First-principles data

| Crystal | System | Theory | Remark | Result |
|---|---|---|---|---|
| isolated neutral Ga–Pd diatomic system | lowest-energy state found, separate α and β spatial orbitals | scalar-relativistic LDA | unlike r2SCAN's | net number of unpaired spins at a separation of 0.5 Å 1; net number of unpaired spins at a separation of 0.9 Å 1; net number of unpaired spins at a separation of 1 Å 1 |
| an isolated pair of neutral Mn and As atoms | lowest electronic state found, spin-unrestricted | scalar-relativistic r²SCAN | - | net number of unpaired spins at a separation of 0.25 Å 2; net number of unpaired spins at a separation of 0.3 Å 2; net number of unpaired spins at a separation of 0.35 Å 0.00; net number of unpaired spins at a separation of 0.4 Å 0.00; net number of unpaired spins at a separation of 0.45 Å 0.00; net number of unpaired spins at a separation of 0.5 Å 0.00 |